Simulation summary

| formula | symmetry | system | theory | remark | result |
|---|---|---|---|---|---|
| WTi3Si4 | Pmm2 | - | DFT (r2SCAN) | - | N(E) within ~0.2 eV of E_F 0.440 states/eV per atom |
| orthorhombic Au3Zn | Cmmm, orthorhombic | in the Au3Ag lattice | hybrid DFT (HSE06) | - | N(E) within ~0.2 eV of E_F 0.208 states/eV per atom |
| rhombohedral copper chromium diselenide | R3m, rhombohedral | under an applied pressure of 15 GPa | PBEsol+SOC | - | N(E) within ~0.2 eV of E_F 0.265 states/eV per atom; largest on-site spin moment 2.778 μB; magnitude of the largest atomic orbital magnetic moment 0.004 μB |
| tetragonal WPd3Cu2 | P4/mmm, tetragonal | - | MS-PBEl | - | N(E) within ~0.2 eV of E_F 0.559 states/eV per atom |
| rhombohedral Y2RuCo3 | R-3m, rhombohedral | in the Sc2RuCo3 lattice | DFT-PBEsol | - | N(E) within ~0.2 eV of E_F 1.103 states/eV per atom; spin polarisation in the vicinity of the Fermi level -12.50 %; largest on-site spin moment 0.258 μB |
| tetragonal TaPd2Ni | P4/mmm, tetragonal | -3.6% (001) biaxial strain | WC | - | N(E) within ~0.2 eV of E_F 1.765 states/eV per atom; mean Fermi velocity ⟨v_F⟩ 1.670 10⁵ m/s; largest on-site spin moment 0.000 μB; spin polarisation in the vicinity of the Fermi level 16.08 % |
| hexagonal Hf4AlB2Te | P-6m2, hexagonal | - | DFT (LDA) | - | N(E) within ~0.2 eV of E_F 0.539 states/eV per atom |
| trigonal PtIr2 | P-3m1, trigonal | - | optB88-vdW | - | N(E) within ~0.2 eV of E_F 1.253 states/eV per atom; mean Fermi velocity ⟨v_F⟩ 4.651 10⁵ m/s |
| tetragonal IrNi | P4/mmm, tetragonal | in the IrRh lattice | r2SCAN+SOC | - | N(E) within ~0.2 eV of E_F 1.365 states/eV per atom; largest on-site spin moment 0.877 μB; magnitude of the largest atomic orbital magnetic moment 0.117 μB |
| cubic Ga3Ge | Fm-3m, cubic | - | HSE03 | doubtful: the k-mesh, or the interpolation on it, may be too coarse | N(E) within ~0.2 eV of E_F 0.510 states/eV per atom; mean Fermi velocity ⟨v_F⟩ 9.031 10⁵ m/s |
| WMo2 | P4/nmm | - | DFT (r2SCAN) | doubtful | N(E) within ~0.2 eV of E_F 0.495 states/eV per atom |
| triclinic Ge3C5 | P1, triclinic | - | DFT-PBEsol | - | N(E) within ~0.2 eV of E_F 0.059 states/eV per atom; arithmetic mean of the Voigt and Reuss shear moduli 77.35 GPa; Hill-averaged Young's modulus 194.8 GPa; Poisson's ratio (Voigt–Reuss–Hill average) 0.259; longitudinal wave speed c_L in a polycrystal 6.899 km/s; v_t (polycrystal) 3.934 km/s |
| trigonal dititanium carbide | P-31m, trigonal | - | optPBE-vdW | - | N(E) within ~0.2 eV of E_F 1.082 states/eV per atom |
| WOF3 | Cmcm | +0.8% biaxial strain in the (100) plane | MGGAC | - | N(E) within ~0.2 eV of E_F 0.717 states/eV per atom |
| Ta2CoAl3 | R-3m | - | hybrid DFT (HSE06) | - | N(E) within ~0.2 eV of E_F 0.549 states/eV per atom; arithmetic mean of the Voigt and Reuss shear moduli 112.2 GPa; Hill-averaged Young's modulus 281.0 GPa; elastic constant C11 318.3 GPa; elastic constant C12 123.3 GPa; elastic constant C13 110.2 GPa |
| tetragonal TiCuAg | I4mm, tetragonal | - | r2SCAN+SOC | - | N(E) within ~0.2 eV of E_F 0.397 states/eV per atom; largest on-site spin moment 0.491 μB; magnitude of the largest atomic orbital magnetic moment 0.003 μB |